DFT results

crystal  system  method  remark  result
tungsten (110) surface with an ordered (2×1) oxygen adlayer in three-fold hollows at half-monolayer coverage  reaction aniline → C6H6N* + H* (by C-H scission, with the H going to the surface's O), lateral cell area 1.13 nm², under 10 Pa of gas  transition-state theory on optB88-vdW//r²SCAN+rVV10  r2SCAN+rVV10 missed its lab check on sticking probabilities; the product can fall back, so it assumes a further step that takes 1 s; with estimated vibrations  log10 of the net rate per site in s⁻¹, ignoring competing reactions (150 °C) -12.2; log10 of the net rate per site in s⁻¹, ignoring competing reactions (250 °C) -12.1; log10 of the net rate per site in s⁻¹, ignoring competing reactions (350 °C) -12.5; log10 of the net rate per site in s⁻¹, ignoring competing reactions (450 °C) -12.8
amorphous SiO2 surface bearing 4.1 OH groups per nm²  reaction O-H* + Ru(EtCp)2 → O-Ru(EtCp)* + EtCpH (Ru(EtCp)2 = bis(ethylcyclopentadienyl)ruthenium) at a full inhibitor layer of (diethylamino)trimethylsilane (bound by SiMe3(NEt2) + H* → SiC3H9* + C4H11N; 2.8 per nm²), lateral cell area 1.45 nm², under 10 Pa of gas  transition-state theory on r²SCAN+rVV10  not checked against measurements; from a constrained structure, not a true saddle; one patch of a glass that a learned potential made; the final products' energy is unknown; the slab has a lower form; with estimated vibrations  log10 of the net rate per site in s⁻¹, ignoring competing reactions (150 °C) -62.9; log10 of the net rate per site in s⁻¹, ignoring competing reactions (250 °C) -51.5; log10 of the net rate per site in s⁻¹, ignoring competing reactions (350 °C) -43.8
amorphous Si3N4 with 4.3×10¹⁴ cm⁻² NH2 and 4.3×10¹⁴ cm⁻² NH  reaction N-H* + HfCl4 → N-HfCl3* + HCl at a full inhibitor layer of benzenethiol (bound by PhSH + NH2* → C6H5S* + NH3; 3.4 per nm²), lateral cell area 1.16 nm², under 10 Pa of gas  transition-state theory on rev-vdW-DF2//r²SCAN+rVV10  not checked against measurements; its edge-sharing tetrahedra may be unusually reactive; one patch of a glass that a learned potential made; the slab has a lower form; with estimated vibrations  log10 of the net rate per site in s⁻¹, ignoring competing reactions (150 °C) -17.8; log10 of the net rate per site in s⁻¹, ignoring competing reactions (250 °C) -14.7; log10 of the net rate per site in s⁻¹, ignoring competing reactions (350 °C) -12.7